According to PET-OMat-S (machine-learned potential), V2S3Se (P-3m1) (remark: doubtful: it includes the strain energy of another functional's geometry) has an energy relative to the P3m1 ordering of 0.461 meV per atom.

According to DFT-PBE, TiTaNbC3 (P-3m1) (ordering with P-3m1 symmetry, 33% of pairs unlike) (remark: doubtful: it includes the strain energy of another functional's geometry) has an energy relative to the P3m1 ordering of 0.340 meV per atom.

According to DFT (LDA), NaAgCl2 (P-3m1) (remark: doubtful: it includes the strain energy of another functional's geometry) has an energy relative to the P3m1 ordering of -1.890 meV per atom.

At the PBE+D3(BJ) level, In4Se3S (P-6m2) shows an energy relative to the P3m1 ordering of 0.034 meV per atom and a directional harmonic mean hole mass ⟨1/m_h*⟩⁻¹ of 0.141 m_e.

According to PET-MAD-S 1.6 (machine-learned potential), TaVN2 (P-6m2) (ordering with P-6m2 symmetry, 100% of pairs unlike) has an energy relative to the P3m1 ordering of 3.972 meV per atom.

At the DFT-PBE level, HfNb2Mo3N6 (P-6m2) (P-6m2 order with 17% unlike pairs) (remark: doubtful: it includes the strain energy of another functional's geometry) shows an energy relative to the P3m1 ordering of -0.024 meV per atom.

According to DFT-PBEsol, Ge2InSbTe5 (P-3m1) (ordering with P-3m1 symmetry, 0% of pairs unlike) (remark: doubtful: it includes the strain energy of another functional's geometry) has an energy relative to the P3m1 ordering of -10.18 meV per atom.

According to DFT-PBEsol, ScInN2 (R-3m) has an energy relative to the P3m1 ordering of 11.86 meV per atom.